Computed values

At the r²SCAN ΔSCF on r²SCAN+rVV10 geometries level, an O atom (bonded to C and Ti; one of 2 alike) of intact adsorbed Ti(OiPr)4 on OH-terminated amorphous Al2O3 (7.2 OH nm⁻²) (areal coverage of 0.45 per square nanometer) (remark: its lab check passed, but had no case like this; one small patch, and a learned potential made the glass; the surface is metastable, as it has a lower form; a bond of the surface opens) shows an EB(O 1s) (adsorbate-free surface E_vac = 0, calibrated to one experimental line) of 536.72 eV, a XPS chemical shift of O 1s from the substrate component of 0.69 eV, an O 1s BE shift from the substrate line (initial-state part only) of 1.22 eV and an O 1s core-level shift from the substrate line (final-state part only) of -0.53 eV. At the r²SCAN ΔSCF on r²SCAN+rVV10 geometries level, a surface O atom (bonded to H and Hf, and to Hf of the adsorbate; donating an H bond to O; 0.1 Å above the adsorbate-free surface's top heavy atom) beside intact adsorbed HfCp2Cl2 on monoclinic HfO2(-111) hydroxylated to 2.3 bridged and 2.3 terminal OH groups/nm² (areal coverage of 0.76 per square nanometer) (remark: its lab check passed, but had no case like this) shows an EB(O 1s) (adsorbate-free surface E_vac = 0, calibrated to one experimental line) of 536.34 eV, a XPS chemical shift of O 1s from the substrate component of 1.14 eV, an O 1s BE shift from the substrate line (initial-state part only) of 0.41 eV and an O 1s core-level shift from the substrate line (final-state part only) of 0.73 eV. At the HSE06 ΔSCF on r²SCAN+rVV10 geometries level, a surface O atom (bonded to Si, and to Si of the adsorbate; 0.3 Å below the adsorbate-free surface's top heavy atom) beside the adsorbed product of the step O-SiMe2Cl* + O3 → O-SiMeCl(OOOMe)* (earlier: SiMe2Cl2 binds at O-H and loses Cl as HCl) on (101) surface of α-cristobalite SiO2 with a single-silanol density of 4.9 nm⁻² (areal coverage of 0.61 per square nanometer) (remark: its lab check passed, but had no case like this; the product may have lower forms) shows an EB(O 1s) (adsorbate-free surface E_vac = 0, calibrated to one experimental line) of 537.96 eV and a XPS chemical shift of O 1s from the substrate component of 0.01 eV. At the HSE06 ΔSCF on r²SCAN+rVV10 geometries level, an O atom (bonded to Si and Ge of the surface) of reacted O3 (split into 2 × O (on Si) and O (on Ge and Si)) on (2×1)-reconstructed Si0.5Ge0.5(100) with each dimer atom capped by a single Cl (areal coverage of 0.82 per square nanometer) (remark: one random arrangement of the alloy; other products may be lower) shows an EB(O 1s) (adsorbate-free surface E_vac = 0, calibrated to one experimental line) of 536.57 eV. At the PBEsol ΔSCF on r²SCAN+rVV10 geometries level, an O atom (bonded to C, and to Ga of the surface; O-C 1.17 Å, O-surface Ga 2.17 Å) of intact adsorbed Mo(CO)6 on clean β-Ga2O3(010) surface (areal coverage of 0.73 per square nanometer) (remark: its lab check passed, but had no case like this; the surface is metastable, as it has a lower form) shows an EB(O 1s) (adsorbate-free surface E_vac = 0, calibrated to one experimental line) of 539.55 eV and a XPS chemical shift of O 1s from the substrate component of 3.12 eV. According to HSE06 ΔSCF on r²SCAN+rVV10 geometries, a surface O atom (bonded to O and 5 La; 3.5 Å below the adsorbate-free surface's top heavy atom) beside reacted XeF2 (split into Xe (with no bond to the surface) and 2 × F (on La)) on hydroxylated hexagonal La2O3(0001) surface at a coverage of 10.0 OH nm⁻² (areal coverage of 0.83 per square nanometer) (remark: its lab check passed, but had no case like this; one of several forms of this termination; the surface is metastable, as it has a lower form; other products may be lower; a little less sure, as it converged slowly) has an EB(O 1s) (adsorbate-free surface E_vac = 0, calibrated to one experimental line) of 535.16 eV. According to PBEsol ΔSCF on r²SCAN+rVV10 geometries, a surface O atom (bonded to 2 Ta, and to Ti of the adsorbate; 1.8 Å below the adsorbate-free surface's top heavy atom) beside the adsorbed product of the step O-H* + Ti(OiPr)4 → O-Ti(OiPr)3* + iPrOH on amorphous Ta2O5 with 4.7 OH per nm² (coverage 0.79 per nm²) (remark: its lab check passed, but had no case like this; one small patch, and a learned potential made the glass; the surface is metastable, as it has a lower form; the product may have lower forms) has an EB(O 1s) (adsorbate-free surface E_vac = 0, calibrated to one experimental line) of 535.03 eV and a XPS chemical shift of O 1s from the substrate component of -0.31 eV. At the PBEsol ΔSCF on r²SCAN+rVV10 geometries level, an O atom (in HO2; bonded to O, and to Si of the surface) of the adsorbed product of the step NH2* + H2O2 → OOH* + NH3 on amorphous Si2N2O with 1.7 NH2, 3.4 OH and 3.4 NH per nm² (coverage 0.85 per nm²) (remark: its lab check passed, but had no case like this; one small patch, and a learned potential made the glass; the surface is metastable, as it has a lower form; the product may have lower forms; less sure, as electrons probably drifted into a level that the hole pulls down) shows an EB(O 1s) (adsorbate-free surface E_vac = 0, calibrated to one experimental line) of 538.31 eV and a XPS chemical shift of O 1s from the substrate component of 1.96 eV.